* RbLuHfO4 (space group C2/m): r2SCAN theoretical VBM–CBM gap 4.93 eV
* Hf₂Co₂SbAs (space group P4̄m2, tetragonal): r2SCAN theoretical VBM–CBM gap 1.25 eV
* ramsdellite TiO₂: HSE06 theoretical VBM–CBM gap 4.13 eV [expt.: TiO2 (phase not stated): band gap = 3.0 eV (298 K)]
* BaSi₃P₂S₄ (space group P2₁, monoclinic): HSE06 theoretical VBM–CBM gap 2.67 eV
* Sr2LuTa3O11 (space group P21/m): HSE06 theoretical VBM–CBM gap 5.55 eV
* CsCoCrSe₂ (space group I4̄m2, tetragonal): r2SCAN theoretical VBM–CBM gap 0.00 eV
* Si6O11Cl2 (space group Fmm2): PBE theoretical VBM–CBM gap 5.68 eV
* KLuP₂S₆ (space group P312, trigonal): HSE06 theoretical VBM–CBM gap 3.96 eV